Computed values

rhombohedral NaLi₂Rh₃Se₆ (R3̄, no. 148)
functional: PBEsol
mean electron mass: 0.26 electron masses

tetragonal Nb₈Re (I4/mmm, no. 139), at 4 GPa
functional: r²SCAN
volume: 17.2 Å³ per atom

cubic TiCo (Pm3̄m, no. 221)
functional: MACE-MPA-0 (machine-learned potential)
volume: 13.3 Å³ per atom

BaSrCd4O6 (C2/m), on the lattice of BaSrCa4O6
functional: HSE06
calculated smallest direct gap: 2.166 eV